otherwise H-covered Si(001)-2×1, band of the antisymmetric Si-H stretch of SiH3 bonded to Ge (2 modes per cell) at the reacting site after the step SiH3CH3(g) → SiH3* + CH3* (at the two atoms of one dimer (bare Si and bare Ge)), 2.4 nm² cell by DFT-PBEsol (remark: the product may have lower forms) => intensity-weighted mean harmonic frequency 2148 cm⁻¹